Calculated properties

Sb substitutional at the Se site of freestanding single-layer 1T-SnSe$_2$ by dielectric-dependent range-separated hybrid r2SCAN (remark: the defect holds the carrier little better than the perfect sheet does; the same atoms are lower as another defect; such values missed their lab check) → transition level above valence band (+2/+1) 0.04 eV, transition level below conduction band (+2/+1) 2.32 eV, transition level relative to the vacuum level (+2/+1) -7.01 eV